formula; system; functional; remark; result
amorphous In-Ga oxide (In:Ga = 2:1); "O atom (bonded to 4 In; 3.77 Å from the defect) (the higher in coupling of 2 such) at an O vacancy with one H 4.3 Å away (charge -1; as H on metal; the missing O was bonded to 2 In and 1 Ga; the metals nearest to the vacant site are In at 1.8 Å, In at 2.0 Å, In at 2.2 Å, In at 2.3 Å and In at 3.8 Å)"; LAK on r2SCAN geometries; "such values missed their lab check; a learned potential made the glass; it may ionize in a larger cell; metals trap two of the electrons, and in HSE06 such forms are almost never as stable as charge +1"; ¹⁷O QCC (C_Q) 1.50 MHz
P on Si's site with added H near the interface of nitrided SiO2 on the polar faces of 4H-SiC; 5.8 Å into the 4H-SiC from interface 1, the Si face, (0001), of 4H-SiC against nitrided SiO2; r2SCAN; "one site in one model; this method missed its lab check"; "equilibrium P-H bond length, charge state 0 1.624 Å; harmonic P-H stretch frequency at charge 0 1492 cm^-1; anharmonic P-H stretch vibration wavenumber, q = 0 1504 cm^-1; P-D stretch frequency in the harmonic approximation, charge state 0 1072 cm^-1; anharmonically corrected P-D stretch wavenumber for charge state 0 1079 cm^-1"
gaseous SePhCl; name: chloro(phenyl)selenium; G0W0@ωB97X-D3(BJ)//ωB97X-D3(BJ); -; "ionization energy of occupied level 13, counted from the highest, degenerate levels grouped 17.5 eV; ionization energy of occupied level 14, counted from the highest, degenerate levels grouped 19.4 eV"
gas-phase reaction AlMeCl2(C2H4) → AlMeCl2 + C2H4; -; a collision-limit estimate on ωB97M(2)//PBE0-D3(BJ); not checked against measurements; upper limit of log10 k∞ (k∞ in s⁻¹) at 200 °C 13.0